Simulation summary

r2SCAN run on Ta [Im-3m], Y on Ta's site at the coherent twin boundary on (112), after sliding sideways from the ideal structure (remark: not checked against measurements; the reference site may not be converged) finished: ΔE_seg (site adjacent to the fault plane, nearest position, negative = segregation favored) = -0.219 eV
rev-vdW-DF2//r²SCAN+rVV10 run on clean Ru(0001), reaction HfI4 → HfI3* + I* at a full inhibitor layer of trimethoxy(propyl)silane (bound by Si(nPr)(OMe)3 → SiC6H15O3* + ½ H2; 1.9 per nm²), less one molecule per cell,, supercell area of 1.57 nm² (remark: not checked against measurements; an unconfirmed saddle) finished: ETS − E(separated reactants) = -4.40 eV, ΔE‡ (from the adsorbed state) = 0.15 eV, ΔETS = ETS(with inhibitor) − ETS(without inhibitor), best site on each surface = 0.54 eV
r²SCAN ΔSCF on r²SCAN+rVV10 geometries run on pristine GaAs(110), C atom (in C2H6Ga; bonded to 3 H and Ga; one of 2 alike) of reacted GaMe3 (split into C2H6Ga (on As) and CH3 (on Ga)), surface coverage 0.74 nm⁻² (remark: not checked against measurements; other products may be lower) finished: C 1s binding energy shift with respect to C bound to 3 H and one Ga in gaseous trimethylgallium = -0.79 eV, initial-state part of the C 1s shift (relative to C bonded to 3 H and Ga in gaseous GaMe3) = 1.10 eV, final-state (screening) part of the C 1s shift (relative to C bonded to 3 H and Ga in gaseous GaMe3) = -1.89 eV
CCSD(T)//ωB97X-D3(BJ) run on appearance of I⁺ from gaseous BBrI under electron impact (co-products: BBr + 2 e⁻) (remark: not checked against measurements) finished: thermodynamic threshold energy at 0 K = 12.07 eV
scalar-relativistic r²SCAN run on Mn + Pt system (two neutral atoms in free space), lowest-lying electronic state obtained finished: energy of the second-lowest electron configuration found relative to the lowest at r = 1.3 Å = 0.20 eV, energy of the second-lowest electron configuration found relative to the lowest at r = 1.4 Å = 0.01 eV, energy of the second-lowest electron configuration found relative to the lowest at r = 1.5 Å = 0.63 eV
optB88-vdW//rev-vdW-DF2 run on the reaction WOCl3* → WCl3* + O* on Si-terminated tetragonal WSi2(112) (remark: this method puts whole depositions too far uphill; the surface itself rearranges) finished: reaction energy with each species adsorbed separately = -0.92 eV
RPBE//rev-vdW-DF2 run on reaction IrCp(CO)2* + O* → Ir(cyclo[CCHCHCHCH])(CO)2* + OH* on Ir(111) (remark: this method puts whole depositions too far uphill) finished: reaction energy with each species adsorbed separately = -0.11 eV
HSE06 run on SH incorporated substitutionally on the selenium sublattice of a free-standing InSe monolayer (remark: such sites, shapes and spins missed their lab check) finished: total spin magnetisation (q = +1) = 0.0 μ_B, total spin magnetisation (q = -1) = 0.0 μ_B
rev-vdW-DF2 run on NH-covered Si-terminated C49-TiSi2(021) surface (cell axes a < c < b), A = 1.36 nm² (remark: the surface itself rearranges) finished: work function at an adsorbate density of 14.7 nm⁻² = 2.87 eV, average QTAIM (Bader) charge per adsorbate at 14.7 nm⁻² = -1.44 e, work function at an adsorbate density of 15.5 nm⁻² = 3.42 eV, average QTAIM (Bader) charge per adsorbate at 15.5 nm⁻² = -1.43 e
transition-state theory on HSE06-D3(BJ)//r²SCAN+rVV10 run on Si(100)-(2×1), with one H on each dimer atom, reaction Mo(cht)(CO)3 → Mo(cht)(CO)2* + CO (Mo(cht)(CO)3 = tricarbonyl(cycloheptatriene)molybdenum), 1.18 nm² cell, gas at 10 Pa (remark: r2SCAN+rVV10 missed its lab check on sticking probabilities; with estimated vibrations) finished: Arrhenius activation energy of the reaction from the adsorbed state at 250 °C = 1.56 eV, log10 of the surface reaction rate constant relative to the adsorbed state, k in s⁻¹, T = 250 °C = -2.0, common logarithm of the rate coefficient for the reverse process (per second) at 250 °C = 5.4, log10 γ (γ = reaction probability per collision) at 250 °C = -14.2
PBE0-D3(BJ)/SMD//B3LYP-D4 run on aqueous reaction of H3PO4 with SiF3–N(SiH3)2 (a molecular model of silicon nitride) to cleave the Si–N linkage, 1 M etchant, 3 more waters treated explicitly, associative channel (remark: this method missed its lab check) finished: Gibbs energy change ΔG for forming the prereaction complex from the separated reactants at 25 °C = 30.2 kJ mol⁻¹, relative Gibbs energy of TS1 (Si-O formation, 25 °C, separated reactants taken as zero) = 30.9 kJ mol⁻¹, ΔG(INT1, adduct) at 25 °C relative to separated reactants = 12.0 kJ mol⁻¹, Gibbs free energy of the second transition state (H transfer) relative to the separated reactants at 25 °C = 37.8 kJ mol⁻¹, Gibbs free energy of the second intermediate (adduct) relative to the separated reactants at 25 °C = 15.6 kJ mol⁻¹, ΔG(TS3, Si–N cleavage) vs. separated reactants at 25 °C = 30.0 kJ mol⁻¹
harmonic transition-state theory on rev-vdW-DF2 run on elementary step CoCl2* + H* → CoCl* + HCl* on Co/Si-terminated CoSi2(110) (remark: this method missed its lab check on barriers) finished: log10 of the forward rate constant in site⁻¹ s⁻¹ at 200 °C and unit coverages = -2.9, log10 of the forward rate constant in site⁻¹ s⁻¹ at 300 °C and unit coverages = 0.3, log10 of the forward rate constant in site⁻¹ s⁻¹ at 400 °C and unit coverages = 2.6, log10 kb (s⁻¹ per site, unit coverages) at 300 °C = 0.3
PBE0-D3(BJ)//ωB97X-D3(BJ) run on the gas-phase dissociative electron attachment e⁻ + NiClBr → NiCl + Br⁻ (remark: not checked against measurements) finished: thermodynamic threshold energy at 0 K = 0.11 eV
ωB97M-V/SMD//B3LYP-D4 run on the second transition state in the aqueous oxidation of the Ge-Si bond of Ge(OH)2F-SiH3 (a cluster model of SiGe) by HO2⁻, 3 further explicit waters, etchant at 1 mol/L, multistep oxidation; at this point: Si-O forms and Ge-O breaks finished: bond order (Wiberg) of the Ge–Si linkage to the departing fragment = 0.89, net atomic charge of the germanium centre from intrinsic atomic orbitals = 1.35 e, IAO charge on the leaving Si = 0.47 e
scalar-relativistic MP2 run on Fe + Co system (two neutral atoms in free space), lowest electronic state found, head-on collision, vs. center-of-mass energy (remark: not checked against measurements; far from CCSD(T), as second order isn't enough) finished: closest-approach distance at 3 eV = 1.289 angstrom, closest-approach distance at 10 eV = 1.218 angstrom, closest-approach distance at 30 eV = 1.091 angstrom
r2SCAN run on amorphous In-Ga-Zn oxide (In:Ga:Zn = 1:2:1), O atom (bonded to 1 In and 2 Ga; 2.78 Å from the defect) at interstitial H (charge +1; as a hydroxyl; nearest metals Zn at 2.3 Å, Ga at 2.5 Å, In at 2.7 Å, Zn at 2.8 Å and Ga at 3.0 Å) (remark: such values missed their lab check; a learned potential made the glass; includes a lasting rearrangement of the glass) finished: ¹⁷O quadrupolar coupling constant C_Q = 4.68 MHz, quadrupole asymmetry parameter η = 0.33
scalar-relativistic r²SCAN run on an isolated pair of neutral C and As atoms, lowest electronic state found, the interaction energy over the bare nuclei's repulsion (remark: not checked against measurements) finished: screening function at an interatomic distance of 1.5 Å = -0.00197
ωB97M-V//PBE0-D3(BJ) run on gas-phase reaction GeMe3(NiPr2) → GeMe3(NHiPr) + propene (remark: not checked against measurements) finished: single-step enthalpy barrier at 298 K = 261.8 kJ mol⁻¹, single-step barrier height in Gibbs free energy at 298 K and 1 bar = 263 kJ mol⁻¹, single-step barrier height in Gibbs free energy at 500 K and 1 bar = 264 kJ mol⁻¹, single-step barrier height in Gibbs free energy at 700 K and 1 bar = 264 kJ mol⁻¹
r2SCAN run on diamond (C), vanadium substitutional, net charge: -1, number of unpaired electrons: 2 finished: isotropic on-site force constant of V = 38.7 eV/Å²
ωB97X-D3(BJ) run on gas-phase reaction MoOF4 + Si(CH3)(OSiH3)3 → MoO(CH3)F3 + SiF(OSiH3)3, second reactant: a molecular model of a methyl; surface modeled: a low-k organosilicate finished: distance between the newly bonded Mo and C atoms in the first product = 2.11 angstrom, Mayer bond order (MBO) of the newly formed Mo–C bond in the first product = 1.09, Hirshfeld atomic charge of molybdenum in product 1 = 1.04 e, Si-F distance (new bond, second product) = 1.58 angstrom, Si–F Mayer bond order in the second product (new bond) = 1.22, q(Si) (Hirshfeld, reaction site, second product) = 0.63 e
PBE0-D3(BJ)//ωB97X-D3(BJ) run on the gas-phase ion-pair formation e⁻ + Al(acac)2 → Al(acac)⁺ + acac⁻ + e⁻, acac: acetylacetonato (remark: not checked against measurements) finished: thermodynamic threshold energy at 0 K = 8.76 eV
LAK on r²SCAN geometries run on amorphous In-Ga-Zn-O (In:Ga:Zn = 1:3:2), Ga atom (bonded to 4 O; 3.63 Å from the defect) at interstitial H (charge +1; as a hydroxyl; nearest metals Ga at 2.3 Å, Zn at 2.4 Å, Ga at 3.3 Å, Zn at 3.3 Å and Zn at 3.4 Å) (remark: such values missed their lab check; a learned potential made the glass) finished: ⁷¹Ga NMR quadrupolar coupling parameter C_Q = -9.6 MHz
ωB97M-V//r²SCAN+rVV10 run on hydroxylated α-Al2O3(0001) (15.3 bridging OH per nm²) with adsorbed GeCl2, intact molecule, surface coverage 0.73 nm^-2 (remark: not checked against measurements) finished: adsorption energy, defined as E(adsorbate/surface) − E(surface) − E(free adsorbate) = -1.51 eV
ωB97X-D3(BJ) run on gaseous Ni(CO)2(CNMe), name: dicarbonyl(methyl isocyanide)nickel finished: ZPE = 1.725 eV
r²SCAN+rVV10 run on metal-ferroelectric-metal stack of (001)-oriented P4mm BaTiO3 and Pt(001) electrodes at zero bias, 21 cation planes thick, ending in BaO, fcc Pt strained to fit the film, abrupt single-domain model, planes counted from the interface that the polarization points away from (remark: not checked against measurements) finished: DOS at the Fermi level in cation layer 13 = 2.6e-09 per eV per cation, DOS at the Fermi level in cation layer 14 = 1.8e-06 per eV per cation, DOS at the Fermi level in cation layer 15 = 4e-08 per eV per cation, DOS at the Fermi level in cation layer 16 = 2.5e-05 per eV per cation, DOS at the Fermi level in cation layer 17 = 1.5e-06 per eV per cation, DOS at the Fermi level in cation layer 18 = 0.00040 per eV per cation
rev-vdW-DF2 run on solid Ta(C2H6Te)Cl5 (C2H6Te has SMILES C[Te]C), molecular crystal, space group Cmc21, 2 formula units per primitive cell (remark: this method missed its lab check on differences between like compounds; probably too high, as the crystal has no thermal expansion or disorder) finished: solid-to-vapor entropy change at 1 bar and 298 K = 206 J/(mol K)
transition-state theory on HSE06-D3(BJ)//r²SCAN+rVV10 with a ωB97M-V cluster correction run on hydroxylated (0001) surface of α-quartz SiO2 with 9.7 geminal Si-OH groups per nm², etch step (*O)SiCl3 + HF(g) → *OH + SiCl3F(g) (HF breaking the last Si-O back bond; once the site has reacted with 1 HCl), in-plane cell area of 1.44 nm² (remark: r2SCAN+rVV10 missed its lab check on barriers; a higher saddle may lie on the way) finished: log10 of the forward rate per vacant site (s⁻¹) from the gas at a reactant partial pressure of 1 Torr and 25 °C = -14.7, log10 of the forward rate per vacant site (s⁻¹) from the gas at a reactant partial pressure of 1 Torr and 250 °C = -7.5, log10 of the forward rate per vacant site (s⁻¹) from the gas at a reactant partial pressure of 1 Torr and 600 °C = -3.6, log10 k (k in s⁻¹, reaction from the adsorbed state, 25 °C) = -11.4, log10 k (k in s⁻¹, reaction from the adsorbed state, 250 °C) = -1.6, log10 k (k in s⁻¹, reaction from the adsorbed state, 600 °C) = 3.6
LAK on r²SCAN geometries run on Te-doped Si (Fd-3m, 3.9×10²⁰ cm⁻³, 0.781 at.% substitutional Te), periodically repeated neutral dopants, lattice constants fixed at the undoped r2SCAN values, no SOC (remark: not checked against measurements) finished: dopant scattering strength for electrons 0.04 eV from the band edge at scattering vector 0.58 Å⁻¹, as rms matrix element times cell volume = 42 eV Å³
r²SCAN-D4//PBE0-D3(BJ) run on gas-phase reaction [Zn(OEt)2]2 → 2 Zn(OEt)2 (remark: not checked against measurements) finished: ΔH_diss at 298 K = 163.3 kJ mol⁻¹
PBEsol on rescaled r²SCAN geometries run on orthorhombic RhSi [Pnma], O bound to the Rh vacancy, O coordinated by 3 Si, vacancy formation energy included, O from H2O releasing H2, removed Rh referenced to elemental Rh (remark: not checked against measurements) finished: solution energy E_sol excluding zero-point energy = 2.81 eV, solution energy including r2SCAN zero-point energy = 2.61 eV
ωB97X-D3(BJ) run on TS for the homogeneous vapor-phase exchange of ligands that converts IrF6 and SiH2Cl2 into IrClF5 and SiH2ClF, quartet path, step 2 of 2 finished: modulus of the imaginary frequency ω‡ = 120 1/cm, sum of Hirshfeld charges on the atoms of the first reactant = -0.22 e, α minus β electron population on the first reactant's atoms = 2.09
PBEsol ΔSCF on r²SCAN+rVV10 geometries run on pristine TiN(100), Pt atom (bonded to 4 C, and to Ti of the surface) of intact adsorbed Pt(MeCp)Me3, surface coverage 0.86 nm⁻² (remark: its lab check passed, but had no case like this; partly dissociated, with a bond stretched by over 18%; its calibration, in a metal, may not carry over; less sure for a transition metal in a compound) finished: Pt 4f7/2 XPS peak position on a Fermi-referenced binding-energy scale calibrated with one measured line = 72.44 eV